First-principles data

Calculations on the (001) surface plane of Ba$_{3}$Cu$_{2}$Au$_{2}$ (#44) with PBE yield a γ$_{surf}$ of 0.25 J m-2.
Calculations on Pb$_{2}$ZnTeO$_{6}$ (#148) with DD-RSH-CAM with spin-orbit coupling yield a theoretical electronic band gap of 3.55 eV.
Calculations on a 10-micron 4H-C film with a doping level of 1E16/cm³ with VASP (mBJ) (remark: an upper limit) yield a log₁₀ of the tunnelling current density J$_{t}$ at the breakdown voltage of -20 A/cm².
With VASP (PBEsol), we obtain for carbon-doped BP with a dopant concentration of 10^17.11 cm⁻³, annealed at 700 °C after growth at 1050 °C, an anion share of 0 and a hydrogen pressure of 10^−1 bar a log₁₀(p/cm⁻³) of 17.06, a thermal ionisation energy of the acceptor of 0.0616 eV, a decimal logarithm of the compensation charge density in cm⁻³ of 14.85 and a μ − μ$_{sat}$ of -0.219 eV.